DFT-PBE predicts that Pb2ZrTiO6 (#99) (uniaxial strain ∥ [001]: -3%, transverse dimensions constant) has a mean nearest-neighbour (NN) spacing of 2.050 Å, a shortest Pb–neighbor distance in the first coordination shell of 2.545 Å and a maximum distance from Pb to its first-shell neighbors of 2.545 Å.
DFT-PBEsol predicts that ordered Ti0.5Hf0.5O2 (#216) (under biaxial strain of +1% in the (001) plane, other dimensions fixed) has a mean nearest-neighbour (NN) spacing of 1.837 Å, a shortest Hf–neighbor distance in the first coordination shell of 1.943 Å and a maximum distance from Hf to its first-shell neighbors of 1.943 Å.
DFT-PBEsol predicts that Cs2AgInBr6 (#225) (with the lattice vectors of Cs2AgInCl6) has a mean nearest-neighbour (NN) spacing of 2.807 Å and an average of the 2 shortest interatomic distances from the Br site of 2.595 Å.
DFT-PBEsol gives an atomically thin sheet of NiO2 (in-plane strain: +3%, biaxial) a mean nearest-neighbour (NN) spacing of 1.884 Å, a thickness d from the bottommost to the topmost atom of 1.795 Å, a shortest Ni–neighbor distance in the first coordination shell of 1.884 Å and a maximum distance from Ni to its first-shell neighbors of 1.884 Å.
DFT-r2SCAN gives KSnO3 (#99) (+5.4% [100]/[001] shear strain) a mean nearest-neighbour (NN) spacing of 2.140 Å, a shortest Sn–neighbor distance in the first coordination shell of 1.944 Å and a maximum distance from Sn to its first-shell neighbors of 2.030 Å.
DFT-PBE gives a sheet of WMoO4 a mean nearest-neighbour (NN) spacing of 2.034 Å, a thickness d from the bottommost to the topmost atom of 2.462 Å, an a-axis lattice constant of 2.829 Å, a cell parameter along the b axis of 4.901 Å and an average of the 3 shortest interatomic distances from the O site of 2.045 Å.
DFT-PBEsol predicts that Y2PtPdBi2 (#160) (+2.25% [11-20]/[1-100] shear strain) has a mean nearest-neighbour (NN) spacing of 2.854 Å, a shortest Y–neighbor distance in the first coordination shell of 2.850 Å and a maximum distance from Y to its first-shell neighbors of 2.896 Å.
DFT (LDA) gives Pt3PdSi4 (#6) (under biaxial strain of +2.25% in the (010) plane, other dimensions fixed) a mean nearest-neighbour (NN) spacing of 2.433 Å, a shortest Pt–neighbor distance in the first coordination shell of 2.424 Å and a maximum distance from Pt to its first-shell neighbors of 2.967 Å.